an intermediate of the gas-phase reaction Mo(N(CH3)2)4 + cyclo[NHSiH2NHSiH2] → Mo(NHSiH2NHSiH2N(CH3)2)(N(CH3)2)3 (singlet, whose only reacting bonds are the old Mo-N and the old Si-N and the new Si-N, off the path; second reactant: a molecular model of a silazane ring of two Si; surface modeled: silicon nitride) was studied in ωB97X-D3(BJ), where its Mo···Si separation in the additional bonding contact between the reactants equals 2.70 angstrom, its Mayer bond order of the extra molybdenum–silicon bond connecting the two reactant fragments equals 0.27, its Mo···H separation in the additional bonding contact between the reactants equals 1.87 angstrom, its Mayer bond order of the extra molybdenum–hydrogen bond connecting the two reactant fragments equals 0.46 and its q_Hirshfeld (first reactant fragment) equals 0.14 e.